First-principles data

a mean-field microkinetic model on RPBE//rev-vdW-DF2 (worse than guessing on published processes) run on thermal atomic layer deposition of Ir on Ir(111) using IrCl3, NH3 and H2, pulsed in that order, doses: 10 Pa for 2 s then 100 Pa for 10 s then 100 Pa for 10 s, with 5 s purges (remark: this model missed its lab check; self-limited growth) finished: net Ir growth per cycle (200 °C) = 0.63 atoms/nm²